DFT results

Q: What does r2SCAN meta-GGA give for LiZrSb (P4/nmm)?
A: The G-modulus is 15 GPa and the Young modulus is 40 GPa.

Q: What does r2SCAN meta-GGA give for NaCu7Sb8F48 (Fm-3m)?
A: The calculated band gap is 0.00 eV.

Task: estimate the HSE06+D3 result for BiSb3S6 (P21/m).
Answer: average volume per atom 23.1 Å3/atom

Task: estimate the HSE06 hybrid DFT result for perovskite PrGaO3.
Answer: average volume per atom 11.7 Å3/atom

Task: estimate the r2SCAN meta-GGA result for Zr3TiO8 (I-42m).
Answer: average volume per atom 11.1 Å3/atom

Q: What does r2SCANh give for In24Al8AsP31 (R3m)?
A: The magnetization M is 0.00 μB per atom.

Q: What does r2SCAN meta-GGA give for a (107)-oriented Co4Pd3 surface (I4/mmm)?
A: The specific surface energy is 1.75 J m⁻².

Task: estimate the r2SCAN meta-GGA result for In2(TeO3)3 (Pnma).
Answer: D_calc 6.13 g cm⁻³, energy relative to competing phases -29 meV/atom and E_coh 4.04 eV atom⁻¹

Task: estimate the r2SCAN meta-GGA result for Ba3SnO4 (Pmn21).
Answer: average volume per atom 20.2 Å3/atom

Q: What does r2SCAN meta-GGA give for TiNb4C4 (C2/m)?
A: The bulk modulus K is 244 GPa.

Q: What does r2SCAN+rVV10 give for zincblende GaSb (without spin polarization)?
A: The formation enthalpy is -0.21 eV atom⁻¹.
In the lab, GaSb (F-43m) shows a formation enthalpy of -41.8 kJ/mol (298 K).

Q: What does RPBE give for a (0001)-oriented Ti4NH3 surface (R-3m) (remark: on the Ti side of (0001), nearest to Ti)?
A: The RPBE activation energy for N2 dissociation from the gas phase is 0.03 eV.